First-principles data

| Crystal | Symmetry | Functional | Volume [Å³/atom] |
|---|---|---|---|
| YIn2N3 | P-3m1 | PBE | 13.6 |